Simulation summary

r²SCAN with hybrid band edges predicts that amorphous AlLuO3 on GaN (remark: a learned potential made the glass; this method failed a lab check: barrier for electrons) has a barrier height for electrons going from the semiconductor to the insulator of 1.91 eV.

r²SCAN+rVV10 with HSE06 band edges gives a γ′-Cu3Al(001) contact on rhombohedral IrF3(0001) (remark: this method failed a lab check: a barrier's change between two metals on one substrate) an n-type Schottky barrier of 1.73 eV and a p-type Schottky barrier of 1.50 eV.

r²SCAN+rVV10 with HSE06 band edges gives an antiperovskite Ti3AlN(100) contact on trigonal BaMg2Bi2(0001) (remark: this method failed a lab check: a barrier's change between two metals on one substrate) an n-type Schottky barrier of 0.203 eV.

r²SCAN+rVV10 with HSE06 band edges gives a cubic HfC(100) contact on cubic ErAuSn(100) (remark: this method failed a lab check: a barrier's change between two metals on one substrate; 4f levels left out) an n-type Schottky barrier of 0.223 eV and a p-type Schottky barrier of -0.196 eV.

r²SCAN with HSE06 band edges gives Sc3Si5/AlGaAs2(110) (remark: this method failed a lab check: a barrier's change between two contacts on one III–V crystal; this method failed a lab check: a barrier's change between two nitrides or other such compounds on Si or Ge) an n-type Schottky barrier of 0.770 eV and a p-type Schottky barrier of 0.969 eV.

r²SCAN+rVV10 with HSE06 band edges gives a rhombohedral PtTe(0001) contact on cubic Ge(111) (remark: this method failed a lab check: a barrier's change between two metals on one substrate) an n-type Schottky barrier of 0.123 eV and a p-type Schottky barrier of 0.548 eV.

r²SCAN+rVV10 with HSE06 band edges gives a cubic ZrN(100) contact on hexagonal MoSe2(0001) (remark: this method failed a lab check: a barrier's change between two metals on one substrate) an n-type Schottky barrier of 0.367 eV and a p-type Schottky barrier of 1.03 eV.

r²SCAN+rVV10 with HSE06 band edges gives a cubic TiRu(110) contact on tetragonal ZrO2(100) (remark: this method failed a lab check: a barrier's change between two metals on one substrate) an n-type Schottky barrier of 1.43 eV and a p-type Schottky barrier of 4.27 eV.

r²SCAN+rVV10 with HSE06 band edges predicts that a fcc Au(110) contact on lorándite TlAsS2(001), coincidence cell 2 (remark: this method failed a lab check: a barrier's change between two metals on one substrate) has an n-type Schottky barrier of 0.920 eV and a p-type Schottky barrier of 1.24 eV.

r²SCAN+rVV10 with HSE06 band edges predicts that C2/m Nb2Se(001) on R-3c Al2O3(01-12) (remark: this method failed a lab check: a barrier's change between two metals on one substrate) has an n-type Schottky barrier of 3.51 eV and a p-type Schottky barrier of 4.68 eV.

r²SCAN+rVV10 with HSE06 band edges gives a tetragonal NbAs(001) contact on triclinic HfZrO4(101) [baddeleyite (-101)] (remark: this method failed a lab check: a barrier's change between two metals on one substrate) an n-type Schottky barrier of 0.933 eV and a p-type Schottky barrier of 4.44 eV.

r²SCAN+rVV10 with HSE06 band edges gives a hexagonal NiAs(10-10) contact on orthorhombic YAlO3(110), coincidence cell 2 (remark: this method failed a lab check: a barrier's change between two metals on one substrate) an n-type Schottky barrier of 3.26 eV and a p-type Schottky barrier of 4.09 eV.

r²SCAN+rVV10 with HSE06 band edges predicts that Pm-3m PrMg(110) on Fd-3m CoAl2O4(110) (remark: this method failed a lab check: a barrier's change between two metals on one substrate; 4f levels left out) has an n-type Schottky barrier of 2.22 eV and a p-type Schottky barrier of 2.87 eV.

r²SCAN+rVV10 with HSE06 band edges predicts that Ir(111)/SnO2(101) (rutile type) has an n-type Schottky barrier of 0.381 eV.

r²SCAN with HSE06 band edges predicts that Re/Si(110) has an n-type Schottky barrier of 0.477 eV and a p-type Schottky barrier of 0.642 eV. Experimentally, Re on Si has a Schottky barrier for electrons of 0.75 eV (lightly doped n-type, diode saturation current).

r²SCAN+rVV10 with HSE06 band edges predicts that P42/mnm IrO2(101) on Fm-3m Li2O(111) (remark: this method failed a lab check: a barrier's change between two metals on one substrate) has an n-type Schottky barrier of 4.43 eV and a p-type Schottky barrier of 2.24 eV.